Computed values

amorphous SiO2 with 4.1 OH per nm², tris(acetylacetonato)ruthenium adsorbed on a full inhibitor layer of acetic acid (bound by AcOH + OH* → C2H3O2* + H2O; 3.4 per nm²), 1.45 nm² cell / transition-state theory on rev-vdW-DF2//r2SCAN+rVV10 (remark: not checked against measurements; crowded by its periodic images; one patch of a glass that a learned potential made; the slab has a lower form; with estimated vibrations) / activation energy for molecular desorption from the Arrhenius equation at 250 °C: 0.97 eV / base-10 logarithm of the rate constant for desorption of the intact molecule in s⁻¹ at 150 °C: 7.7 / base-10 logarithm of the rate constant for desorption of the intact molecule in s⁻¹ at 250 °C: 9.9 / base-10 logarithm of the rate constant for desorption of the intact molecule in s⁻¹ at 350 °C: 11.4
orthorhombic WGe2 (tungsten digermanide) (Pnma), relaxed using the r2SCAN functional, b the shortest axis and c the longest / r²SCAN / G/A (ballistic) across (001): 0.0947 ×10¹⁵ S/m² / G/A (ballistic) across (100): 0.0877 ×10¹⁵ S/m² / G/A (ballistic) across (010): 0.120 ×10¹⁵ S/m² / G/A (ballistic) across (110): 0.114 ×10¹⁵ S/m² / G/A (ballistic) across (101): 0.0960 ×10¹⁵ S/m² / G/A (ballistic) across (011): 0.118 ×10¹⁵ S/m²
partially Cl-substituted Si(100)-(2×1) with one OH and one H per dimer and all OH on the same side of the row, 3.4 OH nm⁻² exchanged for Cl, removal of one surface atom as SiCl(g), simulation cell with a 1.18 nm² cross-section parallel to the surface / HSE06//r2SCAN+rVV10 (remark: not checked against measurements; an upper bound) / lowest removal energy found among the sites, with any ligands supplied by the surface: 6.12 eV
EI fragmentation Si3H8 + e⁻ → [SiH3]⁺ + Si2H5 + 2e⁻ (gas phase) / CCSD(T)//ωB97X-D3(BJ) (remark: not checked against measurements) / thermodynamic threshold (T = 0 K): 11.28 eV
amorphous Ga-Zn-O with Ga:Zn = 1:1, Zn atom (bonded to 4 O; 3.48 Å from the defect) at an O vacancy (charge 0; the missing O was bonded to 3 Ga; nearest metals Ga at 1.5 Å, Ga at 1.7 Å, Ga at 2.7 Å, Zn at 3.1 Å and Zn at 3.2 Å) / r²SCAN (remark: not checked against measurements; a learned potential made the glass; with the core hole its sign may differ) / initial-state contribution to the Zn 1s binding energy shift from the average over Zn atoms in the defect-free film: -0.14 eV / initial-state contribution to the Zn 1s binding energy shift, referenced to the same atom with no defect present: -0.09 eV
clean tungsten (110) surface, reaction [C4H10O3P]H* + HfI4 → [C4H10O3P]HfI3* + HI at a full inhibitor layer of butylphosphonic acid (bound by BuPO3H2 → PC4H10O3* + ½ H2; 5.4 per nm²), cell footprint 1.48 nm² / r2SCAN+rVV10 (remark: not checked against measurements; from a constrained structure, not a true saddle) / saddle-point energy relative to the isolated reactants: 3.77 eV / activation energy from the adsorbed state: 4.38 eV
wurtzite gallium nitride, O(i), M_tot = 1 μ_B at q = -1, M_tot = 0 μ_B at q = -2, metastable state at q = -2 / DD-r2SCAN (remark: one charge is never the lowest (negative U); such values missed their lab check) / luminescence band width at 0 K for capture of a hole by the defect with charge -2: 0.45 eV
InGaZnO4 in the amorphous phase, Zn atom (bonded to 4 O at 1.94 to 2.07 Å), non-defective cell, melt-quench realization 5 / LAK on r2SCAN geometries (remark: such values missed their lab check; a learned potential made the glass) / ⁶⁷Zn NQCC (C_Q): 19.4 MHz
H/Ge(100)-(2×1) at one H per dimer atom, reaction Ge-H* + SiMe3(NMe2) → Ge-NMe2* + SiHMe3 (SiMe3(NMe2) = (dimethylamino)trimethylsilane), 1.28 nm² supercell, gas pressure 10 Pa / transition-state theory on rev-vdW-DF2//r2SCAN+rVV10 (remark: this method missed its lab check on sticking probabilities; with estimated vibrations) / log10(k/s⁻¹) from the adsorbed state at 250 °C: -4.3
gas-phase fragmentation of the CoH(CO)3⁻ anion to H⁻ and neutral Co(CO)3 / ωB97M-V//ωB97X-D3(BJ) (remark: not checked against measurements; unsure, as CCSD(T) disagrees; the double hybrid and the other functionals disagree) / E_diss at 0 K: 3.02 eV
V_O near the Al2O3/GaN(0001) interface, 2.7 Å into the amorphous Al2O3 from interface 1, the Ga face, (0001), of GaN against Al2O3, total charge 0, reaction: the O vacancy + H2 → 2 H on its cations / HSE06 + transition-state theory with a kT/h prefactor (remark: one path at one site in one model; the reactants have a lower arrangement; not checked against measurements) / log10 of the ZPE-corrected forward rate constant in s⁻¹ at 125 °C: 10.9 / log10 of the ZPE-corrected forward rate constant in s⁻¹ at 400 °C: 11.9
zinc-blende gallium arsenide, Co(Ga), charge state -1, 3 unpaired electrons, free-carrier scattering neglected / HSE06 (partly with r2SCAN force constants) + T-matrix and Boltzmann transport (remark: the same calculation in r2SCAN missed its lab check on dopants that give free carriers; the defect's scattering is probably a little low; leaves out scattering by the defect's spin or reorientation; the change in the bonds probably reaches beyond the atoms calculated) / number density of defects degrading the 300 K lattice thermal conductivity by 10%: 7.8e+19 cm^-3